CGeSi (space group C2/m)
functional: SOGGA
remark: doubtful: it includes the strain energy of another functional's geometry
E_form: 0.4 eV per atom

MnCo2Ge (space group Fm-3m), -3% biaxial strain in the (001) plane
functional: DFT-r2SCAN
cell volume per atom: 11 Å³/atom